Simulation summary

Within PET-MAD-S 1.6 (machine-learned potential), Al4CuIr (I422, tetragonal) is found to have a lowest optical-branch frequency at the BZ center (negative for an imaginary mode) of 144.3 cm^-1.
A bismuth-for-niobium substitution (Bi(Nb)) (next to 3 C and 2 N) in VNb3C2N2 (P-6m2, hexagonal) (doped with 16.7% bismuth) was studied in PBEsol, where its mean density of states in a window of roughly ±0.4 eV centred on EF equals 0.500 states/eV per atom.
Sn2La (Cmmm, orthorhombic) was studied in revPBE, where its mean density of states in a window of roughly ±0.2 eV centred on EF equals 0.494 states/eV per atom.
Within r2SCAN, a zirconium-for-titanium substitution (Zr(Ti)) (14-fold site) in NbTi5 (P6/mmm, hexagonal) (sublattice concentration 1/30) is found to have a mean density of states in a window of roughly ±0.4 eV centred on EF of 1.151 states/eV per atom.
Neutral antisite zinc on the silicon sublattice (Zn(Si)) in ZnCdSiO4 (I212121, orthorhombic) (28-atom host supercell, chemical potentials taken from the elemental phases) was studied in PBEsol (remark: doubtful), where its formation energy E_f equals 8.5 eV.
A sheet of Bi3Sb3Se3Te2S4 was studied in PET-OMat-S (machine-learned potential), where its enthalpy of formation equals -0.3 eV per atom.
Within rev-vdW-DF2, a sheet of Cr2Cl3Br3 (R3) (2 layers) is found to have a magnetic moment of 0.8 Bohr magnetons per atom.
a (001)-oriented yttrium(III) phosphide surface (Fm-3m, cubic) (5.6 Å thin film) was studied in PBE+SOC, where its mean density of states in a window of roughly ±0.2 eV centred on EF equals 0.035 states/eV per atom.
Pt3PdGe2Si2 (Pm, monoclinic) was studied in rSCAN, where its calculated energy gap equals 0.0 eV.
CuBa (P63/mmc, hexagonal) was studied in MACE-MPA-0 (machine-learned potential), where its enthalpy of formation equals -0.1 eV per atom.
Neutral antisite antimony on the sulfur sublattice (Sb(S)) in Sb2SSeI2 (Pmn21, orthorhombic) (supercell size: 24 atoms) was studied in LDA (remark: doubtful: the moment doesn't fit the electron count, so bands are partly filled on this k-mesh), where its total magnetization of the cell equals 0.737 μ_B and its maximum local spin moment equals 0.232 μ_B.
a (110)-oriented ordered PbS0.5Se0.5 surface (P4/mmm, tetragonal) (6.0 Å thin film) was studied in PBEsol, where its specific surface energy equals 0.2 J/m2.
Within r2SCAN, a fluorine-for-carbon substitution (F(C)) (next to 2 Hf and 4 Ta) in TaHfC2 (P4/mmm, tetragonal) (sublattice concentration 1/16) (remark: doubtful) is found to have a ΔE_sub of -2.0 eV.
Within RPBE, a (001)-oriented Al4Ni3 surface (C2/m, monoclinic) (6.2 Å thin film) is found to have a work function of 4.1 eV.
Experiment gives ScAlO3 (perovskite, Pnma) a shear modulus of 140 GPa (isotropic aggregate value). Within PBE, scandium orthoaluminate (R3c, rhombohedral) is found to have a hole conductivity effective mass (directional harmonic mean) of 1.119 m₀, a polycrystalline shear modulus in the Voigt-Reuss-Hill approximation of 99.23 GPa, a Hill Young's modulus EH of 251.8 GPa, a C11 of 368.1 GPa and a C12 of 167.9 GPa.
Within LDA, ordered Ga0.5Al0.5Sb (Cm, monoclinic) is found to have a unit cell dimension a of 15.99 Å, a b-axis length of 4.300 Å and a length of lattice vector c of 10.26 Å.